DFT results

- MgNiO₃ (R3̄): r2SCAN+U+rVV10 minimum interband spacing to the next-higher band over near-edge electron states 0.01 eV, lightest principal electron mass 4.65 mₑ, m*e along the heaviest axis 6.56 mₑ, energy separation between the CBM and the opposite-spin conduction band edge 0.00 eV, splitting between the lowest and next conduction bands at the conduction band minimum 0.32 eV, closest approach in energy of the top valence band to the next lower band around the VBM 0.00 eV